Calculated properties

## PtGe4Se3Te2 (R3m)
PET-OMAD-S (machine-learned potential) results
minimum optical phonon frequency ω_min at the Γ point (imaginary modes negative): -27.39 1/cm

## Mg₂O₆TiZr (P4/mmm)
AM05 results
atomic volume: 12.3 Å³ per atom

## Al₂Ca₃N₄ (C2/c), -1% uniaxial strain along [001]
HSE06@PBE results
computed bandgap: 3.95 eV

## RuCoNiSi6 (Imm2)
PET-OMat-S (machine-learned potential) results
atomic volume: 13.8 Å³ per atom

## Hf4CN3 (I4/mmm)
r²SCAN results
atomic volume: 11.7 Å³ per atom

## C₅PbSi₄ (I4̄)
SevenNet-l3i5 (machine-learned potential) results
elastic stiffness c44: 152.3 GPa
VRH Poisson's ratio: 0.244
isotropic aggregate V_P: 7.804 km s⁻¹
polycrystalline transverse sound velocity: 4.542 km s⁻¹
Debye characteristic temperature from elastic data: 660.9 K

## AlBiLaO₆Sc (R3)
PBE0 results
computed min. direct gap: 4.452 eV

## Cu₂N₂Sr (P2/m), +0.75% biaxial strain in the (010) plane
GGA-PBE results
computed bandgap: 0.00 eV

## ReS₄Ta (P6̄m2)
r²SCAN results
density of states within about 0.2 eV of the Fermi energy: 0.663 states/eV per atom

## Sc₄SeTe₂ (R3̄m), -2% biaxial strain in the (0001) plane
GGA-PBEsol results
lattice strain Δd/d_0 of the (0001) planes: 1.863 %

## Ga₄SSe₂Te (P3m1)
LDA results
atomic volume: 24.3 Å³ per atom

## ordered Hf₀.₅Ti₀.₅Si₂ (Amm2)
PET-OMAD-S (machine-learned potential) results
remark: without LO-TO splitting
highest Γ-point phonon frequency: 446 1/cm

## B3 AlP
GGA-PBE results
remark: without LO-TO splitting
highest Γ-point phonon frequency: 426 1/cm
experiment: zone-centre TO phonon 54.5 meV (zincblende)

## CrN (I4/mmm), on the lattice of MoN
LDA (VWN) results
remark: doubtful
computed bandgap: 0.00 eV

## Na₂O (P6₃/mmc), at 0.5 GPa
GGA-PBE results
unit-cell parameter a: 3.902 angstrom
lattice constant c: 6.134 angstrom
density: 2.545 g cm⁻³
mean nearest-neighbour (NN) spacing: 2.410 angstrom
average O-site bond length (3 nearest neighbors): 2.253 angstrom
experiment: Na2O (Fm-3m) at ambient pressure: density 2.36 g/cm³

## Sb₃ScSeTe₂ (R3m)
LDA results
remark: doubtful
density of states within about 0.2 eV of the Fermi energy: 0.165 states/eV per atom

## Ag3PO4 (C2/c), +2% biaxial strain in the (010) plane
GGA-PBE results
unit-cell parameter a: 10.47 angstrom
lattice parameter b: 4.867 angstrom
lattice constant c: 10.28 angstrom
density: 5.932 g cm⁻³
mean nearest-neighbour (NN) spacing: 1.832 angstrom
minimum first-shell distance around P: 1.566 angstrom
experiment: unstrained Ag3PO4 (P-43n): density 6.37 g/cm³

## tetragonal OSn, +2.4% biaxial strain in the (001) plane, other dimensions held
rev-vdW-DF2 results
remark: without LO-TO splitting
highest Γ-point phonon frequency: 399 1/cm

## Cd2ZnS3 (I-4m2), +3% biaxial strain in the (001) plane
AM05 results
computed min. direct gap: 1.404 eV

## As₄BGaIn₂ (I4̄)
GGA-PBEsol results
atomic volume: 22.4 Å³ per atom

## OPtS (P4/nmm)
GGA-PBEsol results
computed bandgap: 0.00 eV

## O₆Sr₂TiZr (Fm3̄m)
GGA-PBE results
E_form: -3.22 eV/atom

## ReRu₂Si (Fm3̄m)
PET-OMat-S (machine-learned potential) results
atomic volume: 13.9 Å³ per atom

## ordered PbS₀.₂Te₀.₈ (I4/mmm)
GGA-PBE results
E_form: -0.41 eV/atom